Simulation summary

## ThCr2Si2-type Ni₂BaAs₂
PW91 results
mean density of states in a window of roughly ±0.2 eV centred on EF: 0.761 states/eV per atom

## NbTiBa₂S₆ (P3̄m1)
DFT-LDA results
mean density of states in a window of roughly ±0.2 eV centred on EF: 0.111 states/eV per atom
modulus of rigidity (Hill average): 15.57 GPa
VRH Young's modulus: 43.04 GPa
elastic stiffness c11: 103.2 GPa
elastic stiffness c12: 40.69 GPa
elastic stiffness c13: 26.50 GPa

## hcp Ni, (0001) facet, 22.1 Å film
DFT (PBEsol) results
mean density of states in a window of roughly ±0.2 eV centred on EF: 1.976 states/eV per atom
spin polarization near EF: -83.26 %
largest atomic spin magnetic moment: 0.751 μ_B

## Nb3Sn, (111) film, about 7 Å thick
rVV10 results
mean density of states in a window of roughly ±0.2 eV centred on EF: 1.282 states/eV per atom

## LiZn (Pm-3m), (110) surface, 8.6 Å film
PBE+D3(BJ) results
mean density of states in a window of roughly ±0.2 eV centred on EF: 0.452 states/eV per atom

## Hf2ZrWC4 (C2/m), (010) surface, 4.8 Å film
DFT (PBEsol) results
mean density of states in a window of roughly ±0.2 eV centred on EF: 0.430 states/eV per atom

## 211 MAX phase AlZr₂C, (112̄0) facet, 4.9 Å film
DFT-LDA results
mean density of states in a window of roughly ±0.2 eV centred on EF: 0.805 states/eV per atom

## Cu₂Co (Fm3̄m), (110) facet, 7.8 Å film
DFT (PBE) results
remark: doubtful
mean density of states in a window of roughly ±0.2 eV centred on EF: 1.115 states/eV per atom

## SnNbS₄ (P2/m), isolated sheet, 1 layer
DFT-LDA results
mean density of states in a window of roughly ±0.2 eV centred on EF: 0.462 states/eV per atom

## NaBi (P4/mmm), (110) surface, 4.8 Å film
DFT (PBE) results
mean density of states in a window of roughly ±0.2 eV centred on EF: 0.311 states/eV per atom

## TiMoN (I41md), (110) surface, 7.4 Å film
DFT-LDA results
mean density of states in a window of roughly ±0.2 eV centred on EF: 0.849 states/eV per atom

## In₂Cu (C2/m), (010) facet, 5.2 Å film
RPBE results
remark: doubtful
mean density of states in a window of roughly ±0.2 eV centred on EF: 0.561 states/eV per atom

## CrFeAs2 (Pmc21), (010) surface, 6.0 Å film
DFT (PBEsol) results
mean density of states in a window of roughly ±0.2 eV centred on EF: 0.822 states/eV per atom
spin polarization near EF: -13.49 %
largest atomic spin magnetic moment: 2.007 μ_B

## 4H-Ag, (0001) facet, 16.7 Å film
SCC-DFTB (tight binding) results
mean density of states in a window of roughly ±0.2 eV centred on EF: 0.344 states/eV per atom

## PdPtSi₂ (Pmn2₁)
AM05 results
mean density of states in a window of roughly ±0.2 eV centred on EF: 0.230 states/eV per atom

## Ni₂LaP₂ (I4/mmm), (100) facet, 6.0 Å film
DFT-LDA results
mean density of states in a window of roughly ±0.2 eV centred on EF: 0.782 states/eV per atom

## InPd₃ (Pm3̄m), (111) facet, 9.1 Å film
WC results
mean density of states in a window of roughly ±0.2 eV centred on EF: 0.779 states/eV per atom

## CuTh₂ (I4/mcm), (101) facet, 6.7 Å film
DFT (PBEsol) results
mean density of states in a window of roughly ±0.2 eV centred on EF: 1.405 states/eV per atom

## MoNb (Cmmm), (010) facet, 11.5 Å film
DFT-LDA results
remark: doubtful
mean density of states in a window of roughly ±0.2 eV centred on EF: 0.848 states/eV per atom

## Ta₂Nb₄C₃ (C2/m), (110) facet, 9.2 Å film
DFT (PBE) results
mean density of states in a window of roughly ±0.2 eV centred on EF: 0.593 states/eV per atom

## B2 AlRh (Pm3̄m)
optB88-vdW results
mean density of states in a window of roughly ±0.2 eV centred on EF: 0.296 states/eV per atom

## Cu3Au-type Ni₃Mn, (111) facet, 8.2 Å film
DFT (PBEsol) results
mean density of states in a window of roughly ±0.2 eV centred on EF: 1.138 states/eV per atom
spin polarization near EF: -24.51 %
largest atomic spin magnetic moment: 3.564 μ_B

## IrCoGeSi (P21)
r2SCAN meta-GGA results
remark: doubtful
mean density of states in a window of roughly ±0.2 eV centred on EF: 0.226 states/eV per atom

## rutile WO₂ (P4₂/mnm), (100) facet, 10.0 Å film
DFT (PBE) results
mean density of states in a window of roughly ±0.2 eV centred on EF: 0.354 states/eV per atom